First-principles data

With hybrid DFT (HSE06), we obtain for SrCaMg4As2P2 [Cmmm] a calculated energy gap of 0.95 eV.

With hybrid DFT (HSE06), we obtain for a neutral Sn-on-Pd antisite in LaPdAuSn2 [P4/nmm] (30-atom cell) a density of states N(E) averaged over approximately EF ± 0.4 eV of 0.324 states/eV per atom.

Calculations on the (10-10) surface of BaMgAu2Zn2 [P-3m1] (7.8 Å film) with hybrid DFT (HSE06) (remark: doubtful: it includes the strain energy of another functional's geometry) yield a γ_surf of 0.74 J/m^2.

Calculations on ZnAl3 [P4/mmm] with DFT (r2SCAN) yield a density of states N(E) averaged over approximately EF ± 0.2 eV of 0.371 states/eV per atom.

Calculations on a neutral Ga vacancy (next to 2 N) in Ga4NAs3 [Amm2] (32-atom cell) with DFT (r2SCAN) yield a density of states N(E) averaged over approximately EF ± 0.4 eV of 0.268 states/eV per atom.

With MACE-MPA-0 (machine-learned potential), we obtain for the Zn_Mg⁰ defect (site 2 of 3) in orthorhombic ordered Mg₀.₃₇₅Cd₀.₃₇₅Zn₀.₂₅O [Amm2] (32-atom cell, from the pure elements) an E_form of 2.74 eV.

Calculations on Mn substituting for Cu in 2H-YCuO2 [P63/mmc] (1 in 8) with DFT (r2SCAN) yield a net μ_spin per cell of 4 μB and a maximum spin magnetic moment on a single atom of 3.537 μB.

Calculations on the Sn_Sb defect in cubic Nb₃Sb₂Te₅ [I4̄3m] (1 in 8) with DFT-PBEsol yield a calculated widest DOS gap near the Fermi level EF of 0.749 eV and a calculated highest occupied to lowest unoccupied eigenvalue gap of 0.000 eV.

Calculations on the In_Sc⁰ defect in tetragonal Sc₂In₃ [P4/m] (30-atom cell) with DFT (r2SCAN) yield an average outward displacement of the defect's nearest neighbors of 0.008 Å and a largest atomic shift in the host crystal of 0.129 Å.

With r2SCAN+rVV10, we obtain for La2Ni2GeSi [P-6m2] a density of states N(E) averaged over approximately EF ± 0.4 eV of 0.871 states/eV per atom.

Calculations on the V_O⁰ defect (site 2 of 4) in monoclinic Mg₃Zn₄O₇ [C2] (28-atom cell) with BEEF-vdW yield a calculated widest DOS gap near the Fermi level EF of 2.248 eV and a calculated highest occupied to lowest unoccupied eigenvalue gap of 2.248 eV.

With TM, we obtain for the (010) surface of In3Ga2P4Sb [Cm] (4.1 Å film) a calculated minimum direct band gap of 1.779 eV.

Calculations on the Pb_In defect (site 3 of 4) in monoclinic AgIn₄Bi [Pm] (25% Pb) with hybrid DFT (HSE06) yield a density of states N(E) averaged over approximately EF ± 0.4 eV of 0.396 states/eV per atom.

Calculations on cubic Ba₃Pt₄Sn₄ [I4̄3m] with DFT (LDA) yield a density of states N(E) averaged over approximately EF ± 0.4 eV of 0.604 states/eV per atom.

Calculations on the Ce_Zr defect in Ruddlesden-Popper Ba₂ZrO₄ [I4/mmm] (1 in 5) with hybrid DFT (HSE06) yield a calculated widest DOS gap near the Fermi level EF of 4.600 eV and a calculated highest occupied to lowest unoccupied eigenvalue gap of 4.600 eV.

With TM, we obtain for a (010) slab of orthorhombic SrLaAuSTe₂ [Cmcm] (21.6 Å film) a calculated minimum direct band gap of 0.840 eV.

With DFT-PBEsol, we obtain for the (001) surface of Ba2PbF6 [Immm] (12.8 Å film) a calculated minimum direct band gap of 5.059 eV.

Calculations on monoclinic Al₈P₅Bi₃ [Pm] with MACE-MPA-0 (machine-learned potential) yield an E_form of -0.28 eV per atom.

Calculations on a (101̄1) slab of trigonal V₂Ru [P3̄m1] (10.7 Å film) with optB86b-vdW (remark: doubtful: it includes the strain energy of another functional's geometry) yield a γ_surf of 3.33 J/m^2.

With DD-r2SCANH, we obtain for Ta substituting for Te (3-fold site) in Ga2Te5 [I4/m] (1 in 20) a net μ_spin per cell of 1 μB and a maximum spin magnetic moment on a single atom of 0.526 μB.

Calculations on monoclinic RhNiCu₂ [C2/m] with DFT-PBEsol yield a compression modulus of 213 GPa.

Calculations on a neutral Ta-on-Ti antisite in Ba2TiTaO6 [Fm-3m] (40-atom cell) with DFT (r2SCAN) yield an average outward displacement of the defect's nearest neighbors of -0.015 Å and a largest atomic shift in the host crystal of 0.042 Å.

Calculations on the Bi_Mn defect in CuAu-I-type MnPd (1 in 16) with DFT (r2SCAN) yield a length of lattice vector a of 2.892 Å, a c of 3.633 Å, a mean distance between the dopant and its 12 nearest neighbours of 2.863 Å and a per-atom volume change ΔV/V0 of 2.073 %.

Calculations on the Bi_Ag defect in tetragonal Ti₂Ag [I4/mmm] (1 in 9) with hybrid DFT (HSE06) yield a substitution energy E_sub of -0.03 eV.